DFT results

compound  symmetry  system  functional  remark  result
the fcc Ir(111) / δ-Ni2Si(010) junction  -  listed from the bottom up, matched at 11:2 surface cells, strained by up to 2%, each crystal's close-packed rows turned from the last one's by 1°  LAK + Landauer transport  the same calculation in r2SCAN missed its lab check on sharp joins of pure metals; an idealized interface; may not be converged  ASR (area-specific resistance) 1.21 fΩ m²; ⟨R⟩ for electrons impinging from the bottom Ir lead 76.3 %; averaged electron reflection probability from the overlying Ni₂Si side 31.3 %; Landauer conductance per unit cross-sectional area 0.4442 ×10¹⁵ S/m²
a-InGaZnO₄ cooled at a rate of 3 × 10¹² K/s  -  Zn atom (neighbours O at 1.95, 2.00, 2.02 and 2.12 Å; nearest metal Zn at 2.80 Å; 1.88 Å from the defect) at an O vacancy (charge +1; the missing O was bonded to 1 In, 1 Ga and 2 Zn; nearest metals Ga at 1.8 Å, Zn at 1.9 Å, In at 2.5 Å, Zn at 2.8 Å and Ga at 3.6 Å)  r2SCAN  a learned potential made the glass; it may ionize in a larger cell; this form is never the stable one in HSE06  spin-up minus spin-down s-electron count in the atomic PAW sphere 0.009 electrons; atomic p spin population (PAW sphere) 0.008 electrons; local d spin magnetization in the PAW sphere 0.011 electrons
amorphous SiCN:H with a hydrogen content of 39 at.% (simulation cell Si₃₆N₂₂C₂₈H₅₄)  -  reaction Si-C + H2O → Si-OH + H-C of one molecule with one Si-C bond, post-reaction structure, single representative site, starting from Si-C length 1.89 Å, attacked Si coordination 3 N + 1 C, leaving C coordination 2 H + 2 Si, angles at C of 107, 110 and 115 deg to the bond  r²SCAN+rVV10  the glass is a bond-switching model  Bader charge on Si at the site of attack 3.11 e; Bader charge of the leaving carbon -0.67 e; q_Bader(O of the molecule) -1.44 e; transferred-H Bader charge 0.01 e
C36 NbZn₂  P6₃/mmc  r2SCAN-relaxed structure  HSE06 + Boltzmann transport with a constant relaxation time  the same calculation in r2SCAN missed its lab check on Hall coefficients for a constant mean free path; the mean Hall coefficient's sign depends on the scattering that is assumed  ordinary Hall effect (OHE) coefficient in a weak a-axis magnetic field at 295 K (negative for electrons) -0.656 ×10⁻¹⁰ m³/C; low-field ordinary Hall coeff. (295 K, B ∥ c, n-type negative) -8.87 ×10⁻¹⁰ m³/C; ordinary ⟨R_H⟩ (295 K, B → 0, orientation average) -3.39 ×10⁻¹⁰ m³/C